Calculated properties

a free-standing (001) film of 6 cation layers cut from antipolar orthorhombic (Pbca) HfO2, indexed on a 10.0 × 5.2 × 5.0 Å cell, with 2 H2O taken up on each face per 52 Å² cell / one-shot HSE06 on r²SCAN+rVV10 orbitals and geometries (remark: the same calculation in r2SCAN+rVV10 missed its lab check; the bare film is only metastable) / energy change from the bare film (per H2O taken up, negative if favorable) -1.710 eV
low quartz (silicon dioxide), Al-S pair (AlSi–SO), charge 0, spin 1/2, about C1 symmetry, nucleus: O with 2 Si at 1.62 Å, 3.11 Å from the atom with the most spin / PBEsol on HSE06 geometries / isotropic ¹⁷O hyperfine coupling a -10.7 MHz / axial ¹⁷O hyperfine coupling b (A∥ = a + 2b) -4.20 MHz / quadrupole coupling eQVzz/h of ¹⁷O -5.04 MHz / net spin on the atom (in its Voronoi cell) 0.030 electrons